Q: What does r²SCAN give for a Zn atom (bonded to 4 O; 3.96 Å from the defect) at an O vacancy holding one H (charge -1; as H on metal; the missing O was bonded to 3 In; nearest metals In at 1.9 Å, In at 1.9 Å, In at 2.0 Å, Zn at 2.9 Å and Ga at 3.5 Å) in amorphous InGaZnO4 (cooled at 3 K/ps) (remark: not checked against measurements; a learned potential made the glass; metals trap two of the electrons, and in HSE06 such forms are almost never as stable as charge +1; includes a lasting rearrangement of the glass; without the cell's charged background, about 0.2 eV higher per unit of positive charge; with the core hole its sign may differ)?
A: The initial-state ΔBE(Zn 1s) vs. the Zn mean in the defect-free film is -0.15 eV and the initial-state zinc 1s core-electron binding energy minus that of the same atom without the defect is 0.13 eV.